Calculated properties

formula  symmetry  case  method  nearest-neighbor distance averaged over all atoms [angstrom]  geometric slab thickness excluding atomic radii [angstrom]  shortest interatomic distance d_min [angstrom]
tetragonal magnesium hafnium platinum antimonide MgHfPt2Sb2  #122  (110) facet, 4.5 Å thick film  r2SCAN meta-GGA  2.611  2.924  2.508